formula; case; theory; remark; initial-state chemical shift of the Zn 1s binding energy from its mean in the defect-free film [eV]; initial-state Zn 1s core-level shift (CLS) from the same atom's binding energy in the pristine structure [eV]
amorphous InGaZnO_x (In/Ga/Zn molar ratio 3/1/2); "Zn atom (bonded to 4 O; to 5 O without the defect; 3.61 Å from the defect) at an O vacancy holding one H (charge -1; as H on metal; the missing O was bonded to 2 In, 1 Ga and 1 Zn; nearest metals Zn at 1.9 Å, Ga at 2.0 Å, In at 2.1 Å, In at 2.4 Å and Ga at 3.4 Å)"; DFT-r2SCAN; "not checked against measurements; a learned potential made the glass; it may ionize in a larger cell; metals trap two of the electrons, and in HSE06 such forms are almost never as stable as charge +1; without the cell's charged background, about 0.2 eV higher per unit of positive charge; with the core hole its sign may differ"; 0.43; 0.28